anti-rutile Ti<sub>2</sub>N, (001) surface, thickness t = 9.1 Å | DFT (PBEsol) (remark: doubtful: it includes the strain energy of another functional's geometry) | surface energy 3.09 J m-2
Pb<sub>6</sub>SSe<sub>2</sub>Te<sub>3</sub> (C2/m), (010) surface, thickness t = 19.9 Å | DFT (PBEsol) | surface energy 0.41 J m-2